Crystal; Case; Method; Result
adsorbed SiH2 on bare Ir(111); coverage 0.98 per nm², reacted: split into SiH (on Ir) and H (on Ir), 1 Si-H bond opened; rev-vdW-DF2; shortest adsorbate–surface Si–Ir distance 2.32 Å
SiF2 adsorbed at the (011) face of IrSi with Si termination (axis convention b < a < c); -; rev-vdW-DF2; "shortest Si-Ir distance (adsorbate Si, surface Ir) 2.32 Å; F–Si bond length in the adsorbate 1.61 Å"